DFT results

With transition-state theory on HSE06-D3(BJ)//r2SCAN+rVV10, we obtain for the reaction aniline → NHPh* + H* (by N-H scission, opening one of the surface's Si-O bonds) on noncrystalline SiO2 with a surface Si-CH3 concentration of 4.1 per nm² (cell footprint 1.45 nm², gas pressure set to 10 Pa) (remark: r2SCAN+rVV10 missed its lab check on sticking probabilities; may include the release of crowding strain; one patch of a glass that a learned potential made; the product can fall back, so it assumes a further step that takes 1 s; the saddle covers only part of the step; the slab may have a lower form) a log10 of the net rate per site in s⁻¹ at 150 °C, for this reaction in the absence of competing ones of -8.0, a log10 of the net rate per site in s⁻¹ at 250 °C, for this reaction in the absence of competing ones of -9.1, a log10 of the net rate per site in s⁻¹ at 350 °C, for this reaction in the absence of competing ones of -9.8 and a log10 of the net rate per site in s⁻¹ at 450 °C, for this reaction in the absence of competing ones of -10.3.

With transition-state theory on optB88-vdW//r2SCAN+rVV10, we obtain for the reaction Mo(PhEt)2 → C16H19Mo* + H* (by C-H scission; Mo(PhEt)2 = bis(ethylbenzene)molybdenum) at a full inhibitor layer of trimethoxy(propyl)silane (bound by Si(nPr)(OMe)3 → SiC5H13O2* + CH2O* + ½ H2; 2.0 per nm²) on Mo (110), bare (cell footprint 1.54 nm², gas pressure set to 10 Pa) (remark: not checked against measurements; an unconfirmed saddle; assumes that the H is carried off; with estimated vibrations) a log10 of the net rate per site in s⁻¹ at 150 °C, for this reaction in the absence of competing ones of -4.2, a log10 of the net rate per site in s⁻¹ at 250 °C, for this reaction in the absence of competing ones of -3.8 and a log10 of the net rate per site in s⁻¹ at 350 °C, for this reaction in the absence of competing ones of -3.5.

Calculations on the reaction Ru(PhEt)(Et-chd·H)* + H2 → RuH(PhEt)* + Et-chd·H2 on a-Al2O3 (OH coverage 7.2 nm⁻²) after O-H(surf) + Ru(PhEt)(Et-chd)(g) → O-Ru(PhEt)(Et-chd·H)(surf) (cell footprint 1.11 nm², gas pressure set to 10 Pa) with transition-state theory on ωB97M-V//r2SCAN+rVV10 (remark: not checked against measurements; a higher saddle may lie on the way; a lower path may exist; its electronic state is in doubt; one patch of a glass that a learned potential made; the slab has a lower form; with estimated vibrations) yield a log10 of the net rate per site in s⁻¹ at 150 °C, for this reaction in the absence of competing ones of -14.9, a log10 of the net rate per site in s⁻¹ at 250 °C, for this reaction in the absence of competing ones of -11.4, a log10 of the net rate per site in s⁻¹ at 350 °C, for this reaction in the absence of competing ones of -8.9 and a log10 of the net rate per site in s⁻¹ at 450 °C, for this reaction in the absence of competing ones of -7.1.

With transition-state theory on rev-vdW-DF2//r2SCAN+rVV10, we obtain for the reaction MoOCl4 → MoOCl3* + Cl* at a full inhibitor layer of acetylacetone (enol) (bound by Hacac → C5H7O2* + ½ H2; 2.7 per nm²), less one molecule per cell, on W (110), bare (cell footprint 1.48 nm², gas pressure set to 10 Pa) (remark: not checked against measurements; other bonds change too; the product can fall back, so it assumes a further step that takes 1 s; with estimated vibrations) a log10 of the net rate per site in s⁻¹ at 250 °C, for this reaction in the absence of competing ones of 1.6, a log10 of the net rate per site in s⁻¹ at 400 °C, for this reaction in the absence of competing ones of 1.3 and a log10 of the net rate per site in s⁻¹ at 550 °C, for this reaction in the absence of competing ones of 1.0.

With transition-state theory on r2SCAN+rVV10, we obtain for the reaction [C6H6N]* + MoOCl4 → Cl* + [C6H6N]MoOCl3 at a full inhibitor layer of aniline (bound by aniline → C6H6N* + ½ H2; 4.5 per nm²) on clean TiN (100) facet (cell footprint 1.78 nm², gas pressure set to 10 Pa) (remark: not checked against measurements; an unconfirmed saddle; its electronic state is in doubt; other bonds change too; the adsorbed precursor is ionized, so this holds only at about one per cell; with estimated vibrations) a log10 of the net rate per site in s⁻¹ at 250 °C, for this reaction in the absence of competing ones of 4.1, a log10 of the net rate per site in s⁻¹ at 400 °C, for this reaction in the absence of competing ones of 4.1 and a log10 of the net rate per site in s⁻¹ at 550 °C, for this reaction in the absence of competing ones of 3.7.

With transition-state theory on rev-vdW-DF2//r2SCAN+rVV10, we obtain for the reaction Hf(NMe2)4 → C8H23HfN4* + H* (by C-H scission; Hf(NMe2)4 = tetrakis(dimethylamido)hafnium) at a full inhibitor layer of hexafluoroacetylacetone (enol) (bound by Hhfac → C5HO2F6* + ½ H2; 2.5 per nm²) on Ru (0001), bare (cell footprint 1.57 nm², gas pressure set to 10 Pa) (remark: not checked against measurements; a product has no bond to the surface, and might desorb; assumes that the H is carried off; the inhibitors move aside, over an unknown barrier; with estimated vibrations) a log10 of the net rate per site in s⁻¹ at 150 °C, for this reaction in the absence of competing ones of -7.3, a log10 of the net rate per site in s⁻¹ at 250 °C, for this reaction in the absence of competing ones of -7.2 and a log10 of the net rate per site in s⁻¹ at 350 °C, for this reaction in the absence of competing ones of -7.1.

With transition-state theory on HSE06-D3(BJ)//r2SCAN+rVV10, we obtain for the reaction N-H* + Hf(MeCp)2Me(OMe) → N-Hf(MeCp)2Me* + MeOH (Hf(MeCp)2Me(OMe) = methoxo(methyl)bis(methylcyclopentadienyl)hafnium) at a full inhibitor layer of acetic acid (bound by AcOH + NH2* → C2H3O2* + NH3; 4.3 per nm²) on a-Si3N4 slab terminated by NH2 (4.3 nm⁻²) and NH (4.3 nm⁻²) (cell footprint 1.16 nm², gas pressure set to 10 Pa) (remark: not checked against measurements; a spectator ligand has slipped on or left its metal; its edge-sharing tetrahedra may be unusually reactive; one patch of a glass that a learned potential made; the slab has a lower form; with estimated vibrations) a log10 of the net rate per site in s⁻¹ at 150 °C, for this reaction in the absence of competing ones of -24.7, a log10 of the net rate per site in s⁻¹ at 250 °C, for this reaction in the absence of competing ones of -21.0 and a log10 of the net rate per site in s⁻¹ at 350 °C, for this reaction in the absence of competing ones of -18.4.

Calculations on the reaction O-H* + Hf(NMe2)4 → O-Hf(NMe2)3* + HNMe2 (Hf(NMe2)4 = tetrakis(dimethylamido)hafnium) at a full inhibitor layer of methanesulfonic acid (bound by MeSO3H + OH* → CH3SO3* + H2O; 4.2 per nm²) on a-HfO2 with an OH site density of 6.7 sites/nm² (cell footprint 1.19 nm², gas pressure set to 10 Pa) with transition-state theory on r2SCAN+rVV10 (remark: not checked against measurements; a surface atom is drawn up, over an unknown barrier; from a constrained structure, not a true saddle; one patch of a glass that a learned potential made; other bonds change too; the top may be a constrained point on the way into the layer; with estimated vibrations) yield a log10 of the net rate per site in s⁻¹ at 150 °C, for this reaction in the absence of competing ones of -14.7, a log10 of the net rate per site in s⁻¹ at 250 °C, for this reaction in the absence of competing ones of -13.3 and a log10 of the net rate per site in s⁻¹ at 350 °C, for this reaction in the absence of competing ones of -12.4.

Calculations on the reaction AlMe2(OiPr) → C5H12AlO* + H* (by C-H scission; AlMe2(OiPr) = isopropoxodimethylaluminium) at a full inhibitor layer of acetic acid (bound by AcOH → C2H3O2* + ½ H2; 6.7 per nm²) on Cu (111), bare (cell footprint 1.48 nm², gas pressure set to 10 Pa) with transition-state theory on optB88-vdW//r2SCAN+rVV10 (remark: not checked against measurements; assumes that the H is carried off; the inhibitors move aside, over an unknown barrier; with estimated vibrations) yield a log10 of the net rate per site in s⁻¹ at 150 °C, for this reaction in the absence of competing ones of -15.3, a log10 of the net rate per site in s⁻¹ at 250 °C, for this reaction in the absence of competing ones of -12.7 and a log10 of the net rate per site in s⁻¹ at 350 °C, for this reaction in the absence of competing ones of -10.8.

Calculations on the reaction Ru(tmm)(CO)3 → Ru(tmm)(CO)2* + CO (Ru(tmm)(CO)3 = tricarbonyl(trimethylenemethane)ruthenium) at a full inhibitor layer of ethanol (bound by EtOH + OH* → C2H5O* + H2O; 4.7 per nm²), less one molecule per cell, on amorphous Ta2O5 with 4.7 OH per nm² (1.27 nm² cell, gas at 10 Pa) with transition-state theory on ωB97M-V//r2SCAN+rVV10 (remark: not checked against measurements; a higher saddle may lie on the way; from a constrained structure, not a true saddle; one patch of a glass that a learned potential made; the constraint may raise the top; the slab has a lower form; with estimated vibrations) yield a log10 of the net rate per site in s⁻¹ at 150 °C, for this reaction in the absence of competing ones of -35.1, a log10 of the net rate per site in s⁻¹ at 250 °C, for this reaction in the absence of competing ones of -28.6 and a log10 of the net rate per site in s⁻¹ at 350 °C, for this reaction in the absence of competing ones of -24.1.